Q: What does r2SCAN meta-GGA give for Pa$_3$Ge [Pm$\bar{3}$m, cubic]?
A: The volume is 22.4 Å³ per atom.

Task: estimate the r2SCAN meta-GGA result for LiTa3O8 [C2/c].
Answer: lattice thermal conductivity along a at 300 K by the Boltzmann equation in r2SCAN 2.93 W/(m K), lattice thermal conductivity along b at 300 K by the Boltzmann equation in r2SCAN 2.91 W/(m K), lattice thermal conductivity along c at 300 K by the Boltzmann equation in r2SCAN 4.08 W/(m K), free path beyond which half of the heat is carried at 300 K by the Boltzmann equation in r2SCAN 21.7 nm, mean lattice thermal conductivity with one isotope of each element at 300 K by the Boltzmann equation in r2SCAN 3.31 W/(m K) and share of the heat-carrying phonons' scattering that is by four-phonon collisions at 300 K by the Boltzmann equation in r2SCAN 9.4 %

Q: What does r2SCAN+rVV10 give for Nd2RuAl3 [P63/mmc]?
A: The shear modulus is 57 GPa and the Young's modulus is 142 GPa.

Task: estimate the r2SCAN+rVV10 result for Tl$_3$GaF$_6$ [Fm$\bar{3}$m, cubic].
Answer: formation energy -2.35 eV per atom

Task: estimate the r2SCAN, with independent particles result for HfIrZn [Cmcm, orthorhombic].
Answer: film's extinction coefficient k at 248 nm 2.40 and film's refractive index n at 248 nm 2.34

Q: What does r2SCAN meta-GGA give for La$_2$RhAu(100) [P2$_1$/m, monoclinic]?
A: The work function is 2.62 eV.

Q: What does r2SCAN+rVV10 with the gap of HSE06, with independent particles give for ordered ZnTe$_{0.8}$Se$_{0.2}$ [I$\bar{4}$, tetragonal]?
A: The highest principal long-wave refractive index is 2.69 and the energy of the single oscillator that stands for its dispersion is 5.1 eV.

Task: estimate the r2SCAN+U result for tetragonal perovskite PbTiO$_3$.
Answer: bulk modulus 71 GPa
In experiments on it, the bulk modulus is 81.56 GPa.

Q: What does G₀W₀@r2SCAN give for Y$_2$TiAl$_3$ [R$\bar{3}$m, rhombohedral] (start: r²SCAN)?
A: The lifetime of electrons at 2 eV by G0W0 is 3.28 fs, the inelastic mean free path of electrons at 2 eV by G0W0 is 0.9 nm, the lifetime of holes at 2 eV by G0W0 is 3.0 fs, the inelastic mean free path of holes at 2 eV by G0W0 is 1.4 nm and the inelastic mean free path of electrons at 5 eV by G0W0 is 0.4 nm.

Task: estimate the r2SCAN meta-GGA result for Zr$_6$ON [P$\bar{3}$1c, trigonal].
Answer: bulk modulus 137 GPa

Task: estimate the r2SCAN meta-GGA result for chalcopyrite LiGaTe$_2$(211).
Answer: surface energy 0.42 J/m²

Q: What does r2SCAN meta-GGA give for BaCd$_2$O$_3$ [Imm2, orthorhombic]?
A: The magnetic moment is 0.00 μB per atom.

Q: What does r2SCAN+rVV10 give for ordered SnSe$_{0.25}$S$_{0.75}$ [P$\bar{1}$, triclinic]?
A: The bulk modulus is 32 GPa.

Task: estimate the r2SCAN meta-GGA result for V$_6$MnGe [Pm$\bar{3}$, cubic].
Answer: bulk modulus 166 GPa

Q: What does r2SCAN meta-GGA give for K$_2$ZnGe$_2$O$_6$ [C222$_1$, orthorhombic]?
A: The magnetic moment is 0.00 μB per atom.

Task: estimate the r2SCAN with the gap of HSE06, with independent particles result for InAl$_2$N$_3$ [Cmc2$_1$, orthorhombic].
Answer: film's extinction coefficient k at 365 nm 0.00 and film's refractive index n at 365 nm 2.40